Calculated properties

Compound, Case, Method, Remark, Thermodynamic energy threshold E_thr at 0 K [eV]
the gas-phase dissociative ionization e⁻ + PtF → Pt + F⁺ + 2 e⁻, -, CCSD(T)//ωB97X-D3(BJ), not checked against measurements; a ground state's spin is unsure, 20.78
the gas-phase dissociative ionization e⁻ + GeF(OH)2 → GeF(OH)⁺ + OH + 2 e⁻, -, B2GP-PLYP-D3(BJ)//ωB97X-D3(BJ), not checked against measurements, 12.54
dissociative ionization of gaseous BCl3(PH3) into BCl2(PH3) + Cl⁺ + 2 e⁻ by electron impact, -, CCSD(T)//ωB97X-D3(BJ), not checked against measurements, 17.37
gas-phase dissociative attachment (e + HN3 → NH⁻ + N2), parent molecule: hydrazoic acid, PBE0-D3(BJ)//ωB97X-D3(BJ), not checked against measurements, 0.77
EI fragmentation SiCl3(OH) + e⁻ → [OH]⁺ + SiCl3 + 2e⁻ (gas phase), -, B2GP-PLYP-D3(BJ)//ωB97X-D3(BJ), not checked against measurements, 18.39
dissociative ionization of gaseous TaO2Br into TaO2 + Br⁺ + 2 e⁻ by electron impact, -, PBE0-D3(BJ)//ωB97X-D3(BJ), not checked against measurements, 15.64
gas-phase dissociative electron attachment e⁻ + CH2=C=O → CHCO⁻ + H, parent molecule: ketene, PBE0-D3(BJ)//ωB97X-D3(BJ), not checked against measurements, 2.23
electron-impact ion-pair formation from gas-phase TiOF2 giving TiOF⁺ and F⁻, -, CCSD(T)//ωB97X-D3(BJ), not checked against measurements; some of this molecule's thresholds have a large triples correction, 10.86